{"formula": "[Co(C2H8N2)(H2O)4]²⁺ dissolved in water", "case": "octahedral, quartet, ligand bound by 2 amine N; ligand, in any protonation state: ethylenediamine", "xc": "B3LYP-D4/C-PCM with no outer waters", "harmonic wavenumber of the highest-frequency mode [cm⁻¹]": 3830}
{"formula": "polar Pca2₁ phase of HfO2 with 9.38 cat.% Ba and compensating vacancies on 4.69% of O sites", "case": "zero stress, one Hf29Ba3O61 special quasirandom structure (SQS)", "xc": "hybrid DFT (HSE06)", "remark": "not checked against measurements; a more distorted form of the stress-free polar phase is lower", "a [Å]": 5.299, "b-axis lattice parameter [Å]": 5.076, "c lattice parameter [Å]": 5.158}
{"formula": "aqueous conversion of [In(C4H5NO4)(H2O)3]⁺ (octahedral, singlet, ligand bound by 1 amine N and 2 carboxyl O) to [In(C4H6NO4)(OH)(H2O)4]⁺ (octahedral, singlet, ligand bound by 1 carboxyl O, protonated at amine N)", "case": "balanced by liquid water; ligand, in any protonation state: L-aspartate", "xc": "ωB97M-V/SMD//B3LYP-D4 with 12 explicit outer waters and a learned potential's vibrations", "remark": "not checked against measurements; unsure by about 10 kJ/mol", "change in standard Gibbs free energy at 25 °C [kJ mol⁻¹]": 16.0}
{"formula": "cleavage of the SiCl–Br bond in gas-phase SiClBr", "xc": "B2GP-PLYP-D3(BJ)//ωB97X-D3(BJ)", "remark": "not checked against measurements", "ΔE_diss(0 K) [eV]": 3.70}
{"formula": "the aqueous cleavage of the Si-O bond of SiF2-O in the ring SiF2O(SiH2O) (a cluster model of strained SiO2) by OH⁻", "case": "3 further explicit waters, etchant at 1 mol/L, associative path", "xc": "ωB97M-V/SMD//B3LYP-D4", "remark": "this method missed its lab check; rough, as its top isn't a saddle", "gas-phase electronic contribution to the activation free energy at 25 °C [kJ mol⁻¹]": -13.2, "continuum solvation component of the Gibbs free energy barrier at 25 °C [kJ mol⁻¹]": -4.6, "ZPE correction to the activation free energy at 25 °C [kJ mol⁻¹]": 5.8, "thermal contribution to the activation enthalpy (excluding zero-point energy) at 25 °C [kJ mol⁻¹]": 3.3, "activation entropy term −TΔS‡ at 25 °C [kJ mol⁻¹]": 44.8}
{"formula": "ScAl", "sg": "Pm-3m, no. 221", "case": "H at a vacancy trap on the Al sublattice, H adjacent to 1 Al and 4 Sc, including the cost of creating the Al vacancy, relative to gas-phase H2 and pure aluminum", "xc": "RPBE on rescaled r²SCAN geometries", "remark": "not checked against measurements", "heat of solution without zero-point correction [eV]": 1.06, "solution energy including r2SCAN zero-point energy [eV]": 1.09}
{"formula": "clean Ru(0001) surface", "case": "reaction Ru(dmpd)2 → C14H21Ru* + H* (by C-H scission; Ru(dmpd)2 = bis(2,4-dimethylpentadienyl)ruthenium) at a full inhibitor layer of bis(dimethylamino)dimethylsilane (bound by SiMe2(NMe2)2 → SiC6H17N2* + ½ H2; 1.9 per nm²), cell footprint 1.57 nm²", "xc": "r²SCAN+rVV10", "remark": "not checked against measurements; the inhibitors move aside, over an unknown barrier", "ETS − E(separated reactants) [eV]": 1.47, "ΔE‡ (from the adsorbed state) [eV]": 2.27, "change in transition-state energy due to the inhibitor (inhibited − uninhibited, most favorable site on each) [eV]": 5.13}
{"formula": "InGaZnO4 (amorphous)", "case": "O atom (bonded to 3 In and 1 Zn; 3.63 Å from the defect) at an O vacancy (charge +2; the missing O was bonded to 1 Ga and 3 Zn; nearest metals Zn at 2.1 Å, Zn at 2.6 Å, Zn at 2.7 Å, Ga at 2.9 Å and In at 3.5 Å)", "xc": "DFT (r2SCAN)", "remark": "not checked against measurements; a learned potential made the glass; without the cell's charged background, about 0.2 eV higher per unit of positive charge; with the core hole its sign may differ", "initial-state O 1s core-level binding energy shift relative to the O average in the defect-free film [eV]": 0.04, "O 1s binding energy shift in the initial-state approximation, relative to the same atom without the defect [eV]": 0.01}
{"formula": "amorphous HfO2 with 6.7 OH per nm²", "case": "reaction O-H* + Hf(NMe2)4 → O-Hf(NMe2)3* + HNMe2 (Hf(NMe2)4 = tetrakis(dimethylamido)hafnium) at a full inhibitor layer of bis(dimethylamino)dimethylsilane (bound by SiMe2(NMe2)2 + H* → SiC4H12N* + C2H7N; 1.7 per nm²), 1.19 nm² cell", "xc": "ωB97M-V//r²SCAN+rVV10", "remark": "not checked against measurements; includes a rearrangement of the surface; one patch of a glass that a learned potential made", "reaction energy to the adsorbed products, relative to the separated reactants [eV]": -1.55, "net reaction energy with reactants and products at infinite separation [eV]": -0.76}
{"formula": "gas-phase ion-pair formation e⁻ + aniline → Ph⁺ + NH2⁻ + e⁻", "xc": "CCSD(T)//ωB97X-D3(BJ)", "remark": "not checked against measurements", "reaction threshold energy from thermochemistry at 0 K [eV]": 11.91}
{"formula": "clean Mo(110) surface", "case": "butyl(dimethylamino)dimethylsilane adsorbed, cell footprint 1.12 nm²", "xc": "transition-state theory on r²SCAN+rVV10", "remark": "crowded by its periodic images", "Arrhenius activation energy of molecular desorption at 250 °C [eV]": 1.64, "log10(ν_des / s⁻¹) for desorption of the intact molecule at 250 °C": 20.1, "log10 of the molecular desorption rate constant in s⁻¹ at 150 °C": 0.4, "log10 of the molecular desorption rate constant in s⁻¹ at 250 °C": 4.2, "log10 of the molecular desorption rate constant in s⁻¹ at 350 °C": 6.7, "log10 of the molecular desorption rate constant in s⁻¹ at 450 °C": 8.5}
{"formula": "Al3Sc(111) slab with Al/Sc termination carrying adsorbed Al(N(CH3)3)", "xc": "rev-vdW-DF2", "adsorption-induced work function change at a coverage of one adsorbate per 1.16 nm² [eV]": -1.53, "wavenumber of the stiffest harmonic adsorbate mode [cm⁻¹]": 3030}
{"formula": "pair of neutral Mn and Fe atoms in vacuum", "case": "lowest electronic state found, relative to the separated-atom limit", "xc": "scalar-relativistic PBE0", "remark": "not checked against measurements", "interatomic potential at 1.1 Å [eV]": 31.51, "interatomic potential at 1.2 Å [eV]": 18.14, "interatomic potential at 1.3 Å [eV]": 10.79, "interatomic potential at 1.4 Å [eV]": 7.121, "interatomic potential at 1.5 Å [eV]": 5.161, "interatomic potential at 1.6 Å [eV]": 3.734}
{"formula": "Cl-covered Si(110)", "case": "reaction H(g) + Cl* → HCl(g) (abstraction by a radical) at a surface Si atom, cell cross-section 1.25 nm² parallel to the surface", "xc": "r²SCAN+rVV10", "remark": "this method missed its lab check on barriers; includes the strain of a crowded layer", "transition-state energy relative to the adsorbed state [eV]": 0.16, "saddle-point energy relative to the separated reactants [eV]": 0.09, "energy barrier of the reverse surface reaction, from adsorbed products [eV]": 1.25, "energetic span δE, max(Ej − Ei) with state j after state i, desorption included [eV]": 0.23}
{"formula": "near-interface trivalent silicon (two Si back bonds, one O back bond), HfO2/SiO2 bilayer on Si(001)", "case": "0.6 Å into the Si from interface 1, the upper (001) face of Si against SiO2, total charge 0, reaction: Si-H → bare Si + H on a nearby anion", "xc": "r²SCAN + harmonic transition-state theory", "remark": "one path at one site in one model; the products have a lower arrangement; only H's modes are counted; no tunnelling; the same calculation in HSE06 missed its lab check", "kr,H/kr,D at 125 °C": 1.3, "kr,H/kr,D at 400 °C": 1.3}
{"formula": "β-Si3N4(0001) surface with OH and NH densities of 6.0 and 6.0 nm⁻², respectively", "case": "bis(ethylcyclopentadienyl)ruthenium adsorbed on a full inhibitor layer of bis(dimethylamino)dimethylsilane (bound by SiMe2(NMe2)2 + H* → SiC4H12N* + C2H7N; 2.0 per nm²), less one molecule per cell,, 1.50 nm² supercell, gas pressure 10 Pa", "xc": "transition-state theory on HSE06-D3(BJ)//r²SCAN+rVV10", "remark": "not checked against measurements; the slab has a lower form; with estimated vibrations", "log10(equilibrium coverage) of the molecularly adsorbed species at 250 °C, as a fraction of sites and with reactions neglected": -3.5}